Calculated properties

SrRhPt2Ga4 in R-3m was studied in r²SCAN, where its absorption of a small sphere in water (400 to 700 nm) equals 22 μm²/μm³ and its absorption of a small sphere in water (700 to 1350 nm) equals 6.0 μm²/μm³.
Within r²SCAN, orthorhombic Ag3VS4 in Pmn21, orthorhombic is found to have a mean Bader charge (Ag) of 0.50 e, a mean Bader charge (V) of 1.61 e and a mean Bader charge (S) of -0.77 e.
tetragonal ordered Ca2Mg0.5Zn2.5 in P4/mmm, tetragonal was studied in r²SCAN, where its unscreened plasma energy of free electrons equals 5.93 eV, its least unscreened plasma energy over polarisations equals 5.75 eV, its lowest plasmon equals 11.46 eV, its plasmonic quality −ε1/ε2 at 633 nm equals 0.80, its sunlight absorbed by an opaque piece equals 26 % and its daylight through a 10 nm film equals 37 %.
Within r²SCAN, tetragonal DyPt2Ge2 in I4/mmm, tetragonal is found to have a unscreened plasma energy of free electrons of 5.33 eV, a least unscreened plasma energy over polarisations of 4.91 eV, a lowest plasmon of 14.87 eV, a plasmonic quality −ε1/ε2 at 633 nm of 0.35, a sunlight absorbed by an opaque piece of 41 % and a daylight through a 10 nm film of 40 %.
monoclinic Ba4Sn2Bi5 in P2/m, monoclinic was studied in r2SCAN+rVV10, where its states at the Fermi level per eV per atom of its element (Ba 5d) equals 0.27, its states at the Fermi level per eV per atom of its element (Sn 5s) equals 0.076, its states at the Fermi level per eV per atom of its element (Sn 5p) equals 0.42, its states at the Fermi level per eV per atom of its element (Bi 6s) equals 0.038 and its states at the Fermi level per eV per atom of its element (Bi 6p) equals 0.52.
monoclinic TlHgIF2 in P21/m, monoclinic was studied in r2SCAN+rVV10, where its formation energy equals -1.3 eV per atom.
trigonal Ra3SeS2 in P-3m1, trigonal was studied in r2SCAN+rVV10, where its electrons per atom (filled shells, Se 4p) equals 5.5, its band centre from the valence band top (filled shells, Se 4p) equals -0.52 eV, its electrons per atom (filled shells, S 3p) equals 5.5 and its band centre from the valence band top (filled shells, S 3p) equals -0.76 eV.
CsAgCo2Cl6 in C2/c was studied in r2SCAN+U+rVV10, where its volume equals 27 Å³ per atom.